Relaxed structures from a DFT study of the reaction O-InCl2* + H2O → O-InCl(OH)* + HCl (co-reactant's ligand exchange; following O-H* + InCl3 → O-InCl2* + HCl; the grafted In is bonded to one O and one OH of the surface) on hydroxylated wurtzite ZnO(0001), with 5.6 bridging OH per nm²

They can include metastable forms and reference structures, such as a clean host or a free molecule. Learned potentials proposed many of the starting structures, and made any amorphous part.

A slab (Cl2H11InO54Zn48), relaxed in r2SCAN+rVV10 with the first 54 atoms held:
116
Lattice="11.174 0 0 -5.587 9.677 0 0 0 27.5" pbc="T T F"
H 0.863 1.576 6
H 6.45 1.576 6
H 0.863 4.802 6
H 6.45 4.801 6
H 0.863 8.027 6
H 6.45 8.027 6
O 0.86 1.577 6.964
O 6.447 1.577 6.964
O 3.672 3.197 6.997
O 9.259 3.197 6.997
O 0.86 4.803 6.964
O 6.447 4.803 6.964
O -1.915 6.423 6.997
O 3.672 6.423 6.997
O 0.86 8.028 6.964
O 6.447 8.029 6.964
O -1.915 9.648 6.997
O 3.672 9.649 6.997
Zn 4.475 1.585 7.592
Zn 10.062 1.585 7.592
Zn 1.898 3.19 7.625
Zn 7.486 3.19 7.625
Zn -1.112 4.81 7.592
Zn 4.475 4.81 7.592
Zn -3.689 6.416 7.625
Zn 1.899 6.416 7.625
Zn -1.112 8.036 7.592
Zn 4.475 8.036 7.592
Zn -3.689 9.642 7.625
Zn 1.898 9.642 7.625
O 4.606 1.587 9.586
O 10.193 1.587 9.586
O 1.751 3.179 9.559
O 7.339 3.179 9.559
O -0.981 4.812 9.586
O 4.606 4.812 9.586
O 1.752 6.405 9.559
O 7.339 6.405 9.559
O -0.981 8.038 9.586
O 4.606 8.038 9.586
O -3.836 9.63 9.559
O 1.751 9.63 9.559
Zn 3.638 3.2 10.166
Zn 9.225 3.2 10.166
Zn -1.949 6.425 10.166
Zn 3.638 6.425 10.166
Zn -1.949 9.651 10.166
Zn 3.638 9.651 10.166
Zn 0.864 1.565 10.272
Zn 6.451 1.565 10.272
Zn 0.864 4.791 10.272
Zn 6.451 4.79 10.272
Zn 0.864 8.016 10.272
Zn 6.451 8.016 10.272
O 3.596 3.193 12.111
O 9.176 3.223 12.144
O 3.594 6.419 12.12
O -1.997 6.452 12.144
O -1.984 9.613 12.135
O 3.59 9.666 12.129
O 0.881 1.539 12.22
O 6.486 1.599 12.216
O 0.858 4.765 12.237
O 6.473 4.785 12.22
O 6.446 8.028 12.22
O 0.896 8.032 12.256
Zn 4.567 1.57 12.653
Zn 10.144 1.604 12.693
Zn -1.057 4.838 12.735
Zn 4.565 4.804 12.683
Zn 4.541 8.044 12.702
Zn -1.016 8.033 12.781
Zn 7.377 0.007 12.934
Zn 1.799 3.14 12.897
Zn 1.79 6.376 12.888
Zn 7.344 6.413 12.919
Zn 7.371 3.194 12.996
Zn -3.793 9.613 12.951
O 4.545 1.576 14.554
O 10.128 1.651 14.623
O 4.509 4.811 14.601
O 4.448 8.06 14.627
O -1.065 4.934 14.691
O -0.935 8.019 14.749
O 1.832 3.078 14.892
O 1.778 6.292 14.903
O 7.289 6.423 14.89
O -3.776 9.584 14.938
O 7.383 0.055 14.956
O 7.397 3.212 14.992
Zn 9.301 0.036 15.341
Zn 3.738 3.17 15.296
Zn 3.707 6.41 15.346
Zn 0.919 8.03 15.34
Zn 3.711 0.006 15.381
Zn -1.869 3.26 15.352
Zn 0.749 4.653 15.384
Zn -2.007 6.502 15.366
Zn 0.703 1.525 15.552
Zn 6.243 4.812 15.577
Zn 6.219 8.025 15.571
Zn 6.189 1.591 15.659
O 10.885 0.019 16.679
O 5.27 3.238 16.678
O -0.235 3.314 16.671
O 5.271 6.444 16.697
O 4.94 0.326 16.889
O -1.832 6.958 17.321
H 10.759 0.043 17.631
H 5.11 3.075 17.612
H -0.293 3.444 17.622
H 5.097 6.465 17.643
Cl 1.622 7.601 17.712
H -2.372 6.495 17.968
In -0.65 8.491 18.165
Cl -1.168 8.431 20.441

A slab (Cl2H11InO54Zn48), relaxed in r2SCAN+rVV10 with the first 54 atoms held:
116
Lattice="11.174 0 0 -5.587 9.677 0 0 0 27.5" pbc="T T F"
H 0.863 1.576 6
H 6.45 1.576 6
H 0.863 4.802 6
H 6.45 4.801 6
H 0.863 8.027 6
H 6.45 8.027 6
O 0.86 1.577 6.964
O 6.447 1.577 6.964
O 3.672 3.197 6.997
O 9.259 3.197 6.997
O 0.86 4.803 6.964
O 6.447 4.803 6.964
O -1.915 6.423 6.997
O 3.672 6.423 6.997
O 0.86 8.028 6.964
O 6.447 8.029 6.964
O -1.915 9.648 6.997
O 3.672 9.649 6.997
Zn 4.475 1.585 7.592
Zn 10.062 1.585 7.592
Zn 1.898 3.19 7.625
Zn 7.486 3.19 7.625
Zn -1.112 4.81 7.592
Zn 4.475 4.81 7.592
Zn -3.689 6.416 7.625
Zn 1.899 6.416 7.625
Zn -1.112 8.036 7.592
Zn 4.475 8.036 7.592
Zn -3.689 9.642 7.625
Zn 1.898 9.642 7.625
O 4.606 1.587 9.586
O 10.193 1.587 9.586
O 1.751 3.179 9.559
O 7.339 3.179 9.559
O -0.981 4.812 9.586
O 4.606 4.812 9.586
O 1.752 6.405 9.559
O 7.339 6.405 9.559
O -0.981 8.038 9.586
O 4.606 8.038 9.586
O -3.836 9.63 9.559
O 1.751 9.63 9.559
Zn 3.638 3.2 10.166
Zn 9.225 3.2 10.166
Zn -1.949 6.425 10.166
Zn 3.638 6.425 10.166
Zn -1.949 9.651 10.166
Zn 3.638 9.651 10.166
Zn 0.864 1.565 10.272
Zn 6.451 1.565 10.272
Zn 0.864 4.791 10.272
Zn 6.451 4.79 10.272
Zn 0.864 8.016 10.272
Zn 6.451 8.016 10.272
O 3.597 3.172 12.126
O 9.194 3.222 12.146
O -2.015 6.405 12.125
O 3.58 6.414 12.132
O -1.988 9.624 12.129
O 3.609 9.66 12.125
O 0.897 1.558 12.223
O 6.479 1.601 12.224
O 0.872 4.793 12.247
O 6.446 4.774 12.214
O 0.896 8.039 12.239
O 6.452 8.051 12.214
Zn 4.565 1.56 12.694
Zn 10.161 1.599 12.69
Zn 4.543 4.796 12.699
Zn -1.031 8.008 12.686
Zn 4.549 8.03 12.701
Zn -1.034 4.832 12.767
Zn 1.794 3.167 12.926
Zn 1.779 6.407 12.949
Zn 7.322 6.412 12.878
Zn 1.805 9.675 12.906
Zn 7.387 3.203 12.966
Zn -3.788 9.63 12.971
O 4.571 1.496 14.622
O 10.164 1.63 14.618
O 4.469 4.77 14.624
O -1.019 7.911 14.614
O 4.491 8.028 14.626
O -1.04 4.912 14.728
O 7.218 6.394 14.832
O 7.443 0.062 14.913
O 1.838 3.134 14.923
O 7.425 3.228 14.966
O 1.754 6.421 14.972
O -3.737 9.606 14.963
Zn 9.351 0.008 15.315
Zn 3.74 3.111 15.316
Zn -2.081 6.441 15.3
Zn 3.699 6.406 15.348
Zn -1.834 3.231 15.355
Zn 0.78 8.141 15.39
Zn -1.815 9.552 15.362
Zn 0.767 4.728 15.52
Zn 0.729 1.545 15.577
Zn 6.304 1.593 15.57
Zn 6.222 4.787 15.553
Zn 6.257 8.018 15.582
O 5.317 3.1 16.679
O -0.218 3.239 16.686
O 5.272 6.38 16.713
O -0.26 9.39 16.726
O 5.326 9.65 16.68
O -2.348 7.119 17.195
H 5.192 3.027 17.63
H -0.27 3.384 17.635
H 5.215 9.66 17.635
H 5.08 6.364 17.655
H -2.991 6.666 17.749
Cl 0.888 6.287 17.986
In -0.76 8.088 18.17
Cl -1.374 8.611 20.356

A slab (Cl2H11InO54Zn48), relaxed in r2SCAN+rVV10 with the first 54 atoms held:
116
Lattice="11.174 0 0 -5.587 9.677 0 0 0 27.5" pbc="T T F"
H 0.863 1.576 6
H 6.45 1.576 6
H 0.863 4.802 6
H 6.45 4.801 6
H 0.863 8.027 6
H 6.45 8.027 6
O 0.86 1.577 6.964
O 6.447 1.577 6.964
O 3.672 3.197 6.997
O 9.259 3.197 6.997
O 0.86 4.803 6.964
O 6.447 4.803 6.964
O -1.915 6.423 6.997
O 3.672 6.423 6.997
O 0.86 8.028 6.964
O 6.447 8.029 6.964
O -1.915 9.648 6.997
O 3.672 9.649 6.997
Zn 4.475 1.585 7.592
Zn 10.062 1.585 7.592
Zn 1.898 3.19 7.625
Zn 7.486 3.19 7.625
Zn -1.112 4.81 7.592
Zn 4.475 4.81 7.592
Zn -3.689 6.416 7.625
Zn 1.899 6.416 7.625
Zn -1.112 8.036 7.592
Zn 4.475 8.036 7.592
Zn -3.689 9.642 7.625
Zn 1.898 9.642 7.625
O 4.606 1.587 9.586
O 10.193 1.587 9.586
O 1.751 3.179 9.559
O 7.339 3.179 9.559
O -0.981 4.812 9.586
O 4.606 4.812 9.586
O 1.752 6.405 9.559
O 7.339 6.405 9.559
O -0.981 8.038 9.586
O 4.606 8.038 9.586
O -3.836 9.63 9.559
O 1.751 9.63 9.559
Zn 3.638 3.2 10.166
Zn 9.225 3.2 10.166
Zn -1.949 6.425 10.166
Zn 3.638 6.425 10.166
Zn -1.949 9.651 10.166
Zn 3.638 9.651 10.166
Zn 0.864 1.565 10.272
Zn 6.451 1.565 10.272
Zn 0.864 4.791 10.272
Zn 6.451 4.79 10.272
Zn 0.864 8.016 10.272
Zn 6.451 8.016 10.272
O 3.618 3.137 12.138
O 9.214 3.248 12.138
O -1.992 6.444 12.128
O 3.595 6.408 12.147
O -1.997 9.62 12.128
O 3.606 9.656 12.144
O 0.86 1.596 12.199
O 6.435 4.778 12.195
O 0.927 8.027 12.246
O 6.423 8.024 12.187
O 6.466 1.581 12.251
O 0.881 4.794 12.263
Zn 10.141 1.606 12.712
Zn 4.542 4.778 12.714
Zn -0.997 8.034 12.71
Zn 4.553 1.526 12.768
Zn -1.031 4.864 12.77
Zn 4.552 8.029 12.765
Zn 1.811 3.153 12.92
Zn 7.397 3.22 12.898
Zn 7.328 6.412 12.853
Zn -3.85 9.633 12.859
Zn 1.81 9.66 12.947
Zn 1.804 6.399 12.961
O 10.108 1.675 14.639
O 4.476 4.707 14.639
O -0.899 8.04 14.643
O 4.547 1.362 14.728
O -1.041 5.018 14.741
O 4.52 8.029 14.691
O 7.242 6.36 14.771
O -3.936 9.656 14.786
O 1.861 3.099 14.914
O 7.459 3.275 14.879
O 7.424 0.055 14.996
O 1.809 6.352 15.032
Zn -1.826 3.314 15.34
Zn -2.074 6.58 15.315
Zn -2.094 9.469 15.29
Zn 9.381 0.012 15.354
Zn 6.377 1.7 15.404
Zn 3.766 3.046 15.376
Zn 0.788 4.68 15.415
Zn 3.776 6.377 15.357
Zn 0.863 8.056 15.443
Zn 6.259 4.815 15.54
Zn 0.699 1.552 15.576
Zn 6.387 8.007 15.717
O 5.448 3.095 16.637
O 10.923 0.042 16.724
O -0.218 3.344 16.678
O 5.326 6.357 16.717
O -2.744 7.908 16.661
O 0.322 8.269 17.378
H 5.265 2.891 17.559
H -0.272 3.421 17.635
H 10.844 0.132 17.677
H 5.24 6.276 17.67
Cl 3.346 1.167 18.067
H 0.989 8.12 18.054
In -1.618 8.489 18.203
Cl -1.431 7.605 20.354

A slab (Cl2H11InO54Zn48), relaxed in r2SCAN+rVV10 with the first 54 atoms held:
116
Lattice="11.174 0 0 -5.587 9.677 0 0 0 27.5" pbc="T T F"
H 0.863 1.576 6
H 6.45 1.576 6
H 0.863 4.802 6
H 6.45 4.802 6
H 0.863 8.027 6
H 6.45 8.027 6
O 0.86 1.577 6.964
O 6.447 1.577 6.964
O 3.672 3.197 6.997
O 9.259 3.197 6.997
O 0.86 4.803 6.964
O 6.447 4.803 6.964
O -1.915 6.423 6.997
O 3.672 6.423 6.997
O 0.86 8.028 6.964
O 6.447 8.029 6.964
O -1.915 9.648 6.997
O 3.672 9.648 6.997
Zn 4.475 1.585 7.592
Zn 10.062 1.585 7.592
Zn 1.898 3.19 7.626
Zn 7.486 3.19 7.626
Zn -1.112 4.81 7.592
Zn 4.475 4.81 7.592
Zn -3.688 6.416 7.626
Zn 1.898 6.416 7.626
Zn -1.112 8.036 7.592
Zn 4.475 8.036 7.592
Zn -3.688 9.642 7.626
Zn 1.898 9.642 7.626
O 4.606 1.587 9.586
O 10.193 1.587 9.586
O 1.752 3.179 9.559
O 7.339 3.179 9.559
O -0.981 4.812 9.586
O 4.606 4.812 9.586
O 1.752 6.405 9.559
O 7.339 6.405 9.559
O -0.981 8.038 9.586
O 4.606 8.038 9.586
O -3.836 9.63 9.559
O 1.752 9.63 9.559
Zn 3.638 3.2 10.166
Zn 9.225 3.2 10.166
Zn -1.949 6.425 10.166
Zn 3.638 6.425 10.166
Zn -1.949 9.651 10.166
Zn 3.638 9.651 10.166
Zn 0.864 1.565 10.272
Zn 6.451 1.565 10.272
Zn 0.864 4.791 10.272
Zn 6.451 4.79 10.272
Zn 0.864 8.016 10.272
Zn 6.451 8.016 10.272
O 3.591 3.179 12.136
O 9.17 3.206 12.13
O -2.023 6.423 12.111
O 3.57 6.418 12.144
O -1.97 9.637 12.115
O 3.623 9.673 12.128
O 0.89 1.556 12.235
O 6.47 1.605 12.222
O 0.895 4.792 12.248
O 6.446 4.78 12.225
O 0.903 8.033 12.242
O 6.445 8.012 12.21
Zn 4.566 1.571 12.714
Zn 10.15 1.617 12.72
Zn -1.042 4.824 12.673
Zn 4.545 4.803 12.712
Zn -1.03 8.014 12.681
Zn 4.545 8.033 12.707
Zn 7.395 0.006 12.891
Zn 1.794 3.162 12.937
Zn 7.339 6.4 12.926
Zn -3.776 9.593 12.897
Zn 7.376 3.2 12.99
Zn 1.774 6.413 12.972
O 4.543 1.528 14.643
O 4.455 4.793 14.643
O -1.037 4.899 14.588
O -1.026 7.955 14.598
O 4.484 8.058 14.633
O 10.178 1.707 14.663
O 7.459 0.081 14.878
O 7.287 6.389 14.893
O -3.723 9.523 14.866
O 1.795 3.099 14.987
O 7.407 3.222 14.983
O 1.728 6.423 15.058
Zn 9.343 0.055 15.319
Zn -1.997 6.432 15.318
Zn 0.802 1.409 15.403
Zn 3.729 3.138 15.355
Zn -1.854 3.308 15.396
Zn 0.714 4.718 15.445
Zn 3.694 6.436 15.363
Zn 0.77 8.173 15.383
Zn -1.816 9.575 15.382
Zn 6.283 1.573 15.616
Zn 6.229 4.796 15.587
Zn 6.258 8.002 15.592
O 10.917 0.064 16.633
O 5.301 3.135 16.702
O 5.266 6.428 16.703
O -0.147 9.421 16.691
O -0.518 3.884 16.877
O -1.413 6.516 17.217
H -1.064 5.643 17.477
H 10.95 0.038 17.594
H -0.219 3.297 17.578
H 5.185 3.092 17.655
H 5.181 6.456 17.66
In -0.932 8.298 18.187
Cl -3.117 9.321 18.154
Cl 0.216 7.879 20.171

A slab (Cl2H11InO54Zn48), relaxed in r2SCAN+rVV10 with the first 54 atoms held:
116
Lattice="11.174 0 0 -5.587 9.677 0 0 0 27.5" pbc="T T F"
H 0.863 1.576 6
H 6.45 1.576 6
H 0.863 4.802 6
H 6.45 4.801 6
H 0.863 8.027 6
H 6.45 8.027 6
O 0.86 1.577 6.964
O 6.447 1.577 6.964
O 3.672 3.197 6.997
O 9.259 3.197 6.997
O 0.86 4.803 6.964
O 6.447 4.803 6.964
O -1.915 6.423 6.997
O 3.672 6.423 6.997
O 0.86 8.028 6.964
O 6.447 8.029 6.964
O -1.915 9.648 6.997
O 3.672 9.649 6.997
Zn 4.475 1.585 7.592
Zn 10.062 1.585 7.592
Zn 1.898 3.19 7.625
Zn 7.486 3.19 7.625
Zn -1.112 4.81 7.592
Zn 4.475 4.81 7.592
Zn -3.689 6.416 7.625
Zn 1.899 6.416 7.625
Zn -1.112 8.036 7.592
Zn 4.475 8.036 7.592
Zn -3.689 9.642 7.625
Zn 1.898 9.642 7.625
O 4.606 1.587 9.586
O 10.193 1.587 9.586
O 1.751 3.179 9.559
O 7.339 3.179 9.559
O -0.981 4.812 9.586
O 4.606 4.812 9.586
O 1.752 6.405 9.559
O 7.339 6.405 9.559
O -0.981 8.038 9.586
O 4.606 8.038 9.586
O -3.836 9.63 9.559
O 1.751 9.63 9.559
Zn 3.638 3.2 10.166
Zn 9.225 3.2 10.166
Zn -1.949 6.425 10.166
Zn 3.638 6.425 10.166
Zn -1.949 9.651 10.166
Zn 3.638 9.651 10.166
Zn 0.864 1.565 10.272
Zn 6.451 1.565 10.272
Zn 0.864 4.791 10.272
Zn 6.451 4.79 10.272
Zn 0.864 8.016 10.272
Zn 6.451 8.016 10.272
O 3.596 3.193 12.111
O 9.177 3.222 12.144
O 3.593 6.42 12.121
O -1.996 6.452 12.144
O -1.984 9.613 12.135
O 3.589 9.666 12.129
O 0.88 1.54 12.22
O 6.487 1.598 12.216
O 0.859 4.766 12.237
O 6.473 4.784 12.22
O 6.445 8.028 12.219
O 0.896 8.032 12.256
Zn 4.568 1.57 12.65
Zn 10.144 1.603 12.695
Zn -1.056 4.837 12.734
Zn 4.565 4.804 12.683
Zn 4.541 8.045 12.703
Zn -1.015 8.032 12.78
Zn 7.378 0.006 12.937
Zn 1.799 3.14 12.897
Zn 1.79 6.376 12.89
Zn 7.343 6.412 12.917
Zn -3.794 9.613 12.949
Zn 7.371 3.193 12.996
O 4.547 1.579 14.551
O 10.128 1.649 14.625
O 4.509 4.812 14.6
O 4.448 8.062 14.628
O -1.064 4.932 14.689
O -0.935 8.019 14.749
O 1.833 3.079 14.892
O 1.778 6.294 14.907
O 7.288 6.422 14.887
O -3.776 9.583 14.935
O 7.383 0.054 14.961
O 7.398 3.212 14.992
Zn 9.302 0.037 15.348
Zn 3.739 3.171 15.294
Zn 3.708 6.411 15.347
Zn 0.918 8.03 15.345
Zn 3.711 0.009 15.375
Zn -1.868 3.26 15.353
Zn 0.749 4.653 15.387
Zn -2.009 6.5 15.36
Zn 0.705 1.524 15.553
Zn 6.244 4.812 15.576
Zn 6.221 8.025 15.57
Zn 6.189 1.593 15.659
O 10.893 0.019 16.683
O 5.271 3.24 16.677
O -0.234 3.316 16.672
O 5.272 6.446 16.697
O 4.933 0.331 16.888
O -1.84 6.949 17.314
H 10.787 0.039 17.638
H 5.111 3.077 17.611
H -0.294 3.446 17.622
H 5.1 6.467 17.643
Cl 1.595 7.595 17.725
H -2.385 6.491 17.96
In -0.676 8.493 18.159
Cl -1.276 8.449 20.417

A slab (Cl2H13InO55Zn48), relaxed in r2SCAN+rVV10 with the first 54 atoms held:
119
Lattice="11.174 0 0 -5.587 9.677 0 0 0 27.5" pbc="T T F"
H 0.863 1.576 6
H 6.45 1.576 6
H 0.863 4.802 6
H 6.45 4.801 6
H 0.863 8.027 6
H 6.45 8.027 6
O 0.86 1.577 6.964
O 6.447 1.577 6.964
O 3.672 3.197 6.997
O 9.259 3.197 6.997
O 0.86 4.803 6.964
O 6.447 4.803 6.964
O -1.915 6.423 6.997
O 3.672 6.423 6.997
O 0.86 8.028 6.964
O 6.447 8.029 6.964
O -1.915 9.648 6.997
O 3.672 9.649 6.997
Zn 4.475 1.585 7.592
Zn 10.062 1.585 7.592
Zn 1.898 3.19 7.625
Zn 7.486 3.19 7.625
Zn -1.112 4.81 7.592
Zn 4.475 4.81 7.592
Zn -3.689 6.416 7.625
Zn 1.899 6.416 7.625
Zn -1.112 8.036 7.592
Zn 4.475 8.036 7.592
Zn -3.689 9.642 7.625
Zn 1.898 9.642 7.625
O 4.606 1.587 9.586
O 10.193 1.587 9.586
O 1.751 3.179 9.559
O 7.339 3.179 9.559
O -0.981 4.812 9.586
O 4.606 4.812 9.586
O 1.752 6.405 9.559
O 7.339 6.405 9.559
O -0.981 8.038 9.586
O 4.606 8.038 9.586
O -3.836 9.63 9.559
O 1.751 9.63 9.559
Zn 3.638 3.2 10.166
Zn 9.225 3.2 10.166
Zn -1.949 6.425 10.166
Zn 3.638 6.425 10.166
Zn -1.949 9.651 10.166
Zn 3.638 9.651 10.166
Zn 0.864 1.565 10.272
Zn 6.451 1.565 10.272
Zn 0.864 4.791 10.272
Zn 6.451 4.79 10.272
Zn 0.864 8.016 10.272
Zn 6.451 8.016 10.272
O 3.579 3.172 12.122
O 9.17 3.229 12.134
O -2.02 6.415 12.115
O 3.595 6.442 12.146
O -1.974 9.623 12.121
O 3.629 9.643 12.14
O 0.886 1.574 12.221
O 6.49 1.589 12.22
O 0.877 4.797 12.239
O 6.44 4.755 12.213
O 0.898 8.041 12.236
O 6.449 8.029 12.248
Zn 4.576 1.571 12.67
Zn 10.141 1.615 12.68
Zn -1.038 4.831 12.731
Zn 4.535 4.797 12.687
Zn -1.025 8.001 12.694
Zn 4.547 8.034 12.796
Zn 1.785 3.179 12.937
Zn 1.782 6.41 12.941
Zn 7.338 6.366 12.879
Zn -3.777 9.65 12.9
Zn 1.817 9.67 12.916
Zn 7.377 3.188 12.994
O 4.56 1.516 14.588
O 10.143 1.708 14.597
O 4.442 4.759 14.6
O -1.03 7.916 14.618
O -1.054 4.938 14.664
O 4.555 8.052 14.777
O 7.477 0.044 14.912
O 7.237 6.297 14.856
O -3.73 9.662 14.909
O 1.793 3.143 14.952
O 7.39 3.2 14.992
O 1.75 6.419 14.95
Zn 3.71 3.104 15.313
Zn 6.45 8.019 15.32
Zn -1.794 9.575 15.335
Zn 9.374 0.083 15.386
Zn -1.871 3.297 15.382
Zn -2.045 6.43 15.379
Zn 3.675 6.386 15.409
Zn 0.787 8.138 15.396
Zn 0.713 1.563 15.514
Zn 0.724 4.758 15.515
Zn 6.273 1.538 15.608
Zn 6.164 4.723 15.584
O 5.248 3.026 16.699
O -0.247 9.458 16.682
O -0.363 3.484 16.766
O 10.734 0.481 16.893
O 4.946 5.993 16.934
O -2.168 6.946 17.302
H 5.768 7.209 17.423
O 6.429 7.978 17.37
H 10.451 1.175 17.499
H -3.068 7.263 17.507
H 5.924 8.833 17.482
H 5.133 2.901 17.645
H -0.511 3.863 17.639
H 4.576 5.455 17.64
Cl 1.071 6.514 17.97
In -0.714 8.165 18.175
Cl -1.263 8.947 20.294

A slab (Cl2H13InO55Zn48), relaxed in r2SCAN+rVV10 with the first 54 atoms held:
119
Lattice="11.174 0 0 -5.587 9.677 0 0 0 27.5" pbc="T T F"
H 0.863 1.576 6
H 6.45 1.576 6
H 0.863 4.802 6
H 6.45 4.801 6
H 0.863 8.027 6
H 6.45 8.027 6
O 0.86 1.577 6.964
O 6.447 1.577 6.964
O 3.672 3.197 6.997
O 9.259 3.197 6.997
O 0.86 4.803 6.964
O 6.447 4.803 6.964
O -1.915 6.423 6.997
O 3.672 6.423 6.997
O 0.86 8.028 6.964
O 6.447 8.029 6.964
O -1.915 9.648 6.997
O 3.672 9.649 6.997
Zn 4.475 1.585 7.592
Zn 10.062 1.585 7.592
Zn 1.898 3.19 7.625
Zn 7.486 3.19 7.625
Zn -1.112 4.81 7.592
Zn 4.475 4.81 7.592
Zn -3.689 6.416 7.625
Zn 1.899 6.416 7.625
Zn -1.112 8.036 7.592
Zn 4.475 8.036 7.592
Zn -3.689 9.642 7.625
Zn 1.898 9.642 7.625
O 4.606 1.587 9.586
O 10.193 1.587 9.586
O 1.751 3.179 9.559
O 7.339 3.179 9.559
O -0.981 4.812 9.586
O 4.606 4.812 9.586
O 1.752 6.405 9.559
O 7.339 6.405 9.559
O -0.981 8.038 9.586
O 4.606 8.038 9.586
O -3.836 9.63 9.559
O 1.751 9.63 9.559
Zn 3.638 3.2 10.166
Zn 9.225 3.2 10.166
Zn -1.949 6.425 10.166
Zn 3.638 6.425 10.166
Zn -1.949 9.651 10.166
Zn 3.638 9.651 10.166
Zn 0.864 1.565 10.272
Zn 6.451 1.565 10.272
Zn 0.864 4.791 10.272
Zn 6.451 4.79 10.272
Zn 0.864 8.016 10.272
Zn 6.451 8.016 10.272
O 3.575 3.155 12.114
O 9.179 3.229 12.122
O -1.979 6.471 12.129
O -1.974 9.593 12.113
O 0.864 1.578 12.218
O 6.498 1.596 12.224
O 0.896 4.773 12.231
O 6.45 4.788 12.211
O 3.607 6.43 12.15
O 6.406 8.029 12.226
O 3.611 9.635 12.16
O 0.903 8.032 12.266
Zn 4.566 1.548 12.651
Zn 10.126 1.606 12.704
Zn -1.027 4.84 12.675
Zn 4.533 4.775 12.671
Zn 7.36 6.416 12.842
Zn -1.002 8.042 12.817
Zn 4.529 8.03 12.838
Zn -3.791 9.634 12.849
Zn 7.388 3.213 12.946
Zn 1.796 6.381 12.925
Zn 1.793 3.155 12.955
Zn 1.804 9.675 12.952
O 4.565 1.437 14.545
O 10.074 1.716 14.621
O 4.472 4.661 14.583
O -1.04 4.959 14.591
O 7.303 6.412 14.807
O -0.931 8.037 14.786
O 4.492 8.004 14.834
O -3.803 9.627 14.808
O 1.8 6.297 14.945
O 7.403 0.075 14.984
O 1.791 3.085 14.98
O 7.393 3.296 14.956
Zn -1.978 6.475 15.333
Zn 3.735 3.022 15.376
Zn -1.855 3.341 15.394
Zn 6.249 4.843 15.434
Zn 3.721 6.275 15.424
Zn 0.921 8.031 15.404
Zn 6.385 8.067 15.402
Zn 9.332 0.079 15.473
Zn 0.702 1.492 15.46
Zn 6.289 1.698 15.473
Zn 0.711 4.696 15.469
Zn -1.929 9.646 15.464
O 10.727 0.583 16.823
O 5.124 2.72 16.809
O -0.57 3.91 16.854
O 5.076 5.766 16.893
O 3.972 0.211 17.313
H 4.759 1.976 17.334
O -1.984 6.625 17.329
H 5.944 6.931 17.448
O 6.592 7.71 17.41
H -0.317 3.266 17.524
H 4.815 5.04 17.475
H -3.707 7.287 17.535
H 5.508 9.647 17.47
H -1.658 5.778 17.676
Cl 1.294 7.834 17.721
In -1.105 8.305 18.348
Cl -1.28 7.754 20.593

A slab (Cl2H13InO55Zn48), relaxed in r2SCAN+rVV10 with the first 54 atoms held:
119
Lattice="11.174 0 0 -5.587 9.677 0 0 0 27.5" pbc="T T F"
H 0.863 1.576 6
H 6.45 1.576 6
H 0.863 4.802 6
H 6.45 4.801 6
H 0.863 8.027 6
H 6.45 8.027 6
O 0.86 1.577 6.964
O 6.447 1.577 6.964
O 3.672 3.197 6.997
O 9.259 3.197 6.997
O 0.86 4.803 6.964
O 6.447 4.803 6.964
O -1.915 6.423 6.997
O 3.672 6.423 6.997
O 0.86 8.028 6.964
O 6.447 8.029 6.964
O -1.915 9.648 6.997
O 3.672 9.649 6.997
Zn 4.475 1.585 7.592
Zn 10.062 1.585 7.592
Zn 1.898 3.19 7.625
Zn 7.486 3.19 7.625
Zn -1.112 4.81 7.592
Zn 4.475 4.81 7.592
Zn -3.689 6.416 7.625
Zn 1.899 6.416 7.625
Zn -1.112 8.036 7.592
Zn 4.475 8.036 7.592
Zn -3.689 9.642 7.625
Zn 1.898 9.642 7.625
O 4.606 1.587 9.586
O 10.193 1.587 9.586
O 1.751 3.179 9.559
O 7.339 3.179 9.559
O -0.981 4.812 9.586
O 4.606 4.812 9.586
O 1.752 6.405 9.559
O 7.339 6.405 9.559
O -0.981 8.038 9.586
O 4.606 8.038 9.586
O -3.836 9.63 9.559
O 1.751 9.63 9.559
Zn 3.638 3.2 10.166
Zn 9.225 3.2 10.166
Zn -1.949 6.425 10.166
Zn 3.638 6.425 10.166
Zn -1.949 9.651 10.166
Zn 3.638 9.651 10.166
Zn 0.864 1.565 10.272
Zn 6.451 1.565 10.272
Zn 0.864 4.791 10.272
Zn 6.451 4.79 10.272
Zn 0.864 8.016 10.272
Zn 6.451 8.016 10.272
O 3.572 3.174 12.127
O 9.161 3.214 12.121
O -2.024 6.425 12.11
O -1.967 9.625 12.115
O 3.63 9.64 12.148
O 0.881 1.573 12.229
O 6.492 1.586 12.223
O 0.894 4.794 12.234
O 6.431 4.759 12.215
O 3.594 6.447 12.153
O 0.909 8.044 12.238
O 6.437 8.027 12.242
Zn 4.578 1.575 12.668
Zn 10.133 1.612 12.7
Zn -1.034 4.82 12.666
Zn 4.525 4.8 12.698
Zn -1.014 8.006 12.683
Zn 4.545 8.036 12.822
Zn 7.33 6.373 12.875
Zn -3.774 9.635 12.877
Zn 1.823 9.673 12.935
Zn 1.78 3.176 12.951
Zn 7.374 3.193 12.99
Zn 1.783 6.412 12.954
O 4.558 1.526 14.584
O 10.127 1.729 14.617
O 4.423 4.761 14.615
O -1.046 4.916 14.577
O -1.005 7.929 14.606
O 7.251 6.321 14.85
O 4.557 8.049 14.809
O 7.478 0.059 14.941
O -3.704 9.631 14.876
O 1.765 3.133 14.995
O 7.381 3.224 14.984
O 1.74 6.411 14.971
Zn 3.701 3.102 15.33
Zn -2.02 6.425 15.278
Zn -1.789 9.581 15.334
Zn 9.38 0.094 15.449
Zn -1.872 3.322 15.395
Zn 3.672 6.39 15.441
Zn 6.439 8.04 15.381
Zn 0.801 8.151 15.427
Zn 0.734 1.502 15.459
Zn 0.693 4.765 15.488
Zn 6.276 1.568 15.593
Zn 6.169 4.74 15.568
O 5.238 3.006 16.708
O -0.322 9.442 16.7
O 10.762 0.608 16.833
O -0.613 3.963 16.879
O 5.012 5.984 16.93
O -1.817 6.591 17.292
H 6.011 7.045 17.441
O -4.459 7.781 17.411
H -1.476 5.702 17.519
H 5.551 9.653 17.457
H 5.123 2.841 17.649
H -0.347 3.331 17.555
H 4.648 5.447 17.641
H -3.609 7.326 17.57
Cl 1.57 7.011 18.056
In -0.596 8.096 18.181
Cl -1.52 8.66 20.235
